DFT results

LDA predicts that ordered AlP₀.₇₅As₀.₂₅ [Amm2] ((001) plane strained biaxially by +1%) (remark: doubtful) has an electron effective mass of 0.30 electron masses.

PBE gives Li₂TaNbS₆ [R3] (+2% biaxial (0001) strain at constant perpendicular cell length) an electron effective mass of 0.60 electron masses.

PBE+D3(BJ) predicts that In₂Ga₂SSe₃ [P3m1] ((0001) plane strained biaxially by +1.2%) has an electron effective mass of 0.10 electron masses.

PBE predicts that Y₂HfGeO₇ [Cm] (at p = 10 GPa) has an electron effective mass of 0.60 electron masses.

LDA gives LiICl₂ [R3̄m] an electron effective mass of 1.20 electron masses.

PBEsol predicts that BiAl₃O₆ [R3] has an electron effective mass of 0.61 electron masses.

PBE predicts that ordered Hf₀.₇₅Zr₀.₂₅O₂ [P4̄m2] ((110) plane strained biaxially by -0.8%) has an electron effective mass of 0.94 electron masses.

LDA gives rock-salt MgS [Fm-3m] (-1% biaxial strain in the (001) plane) an electron effective mass of 0.34 electron masses.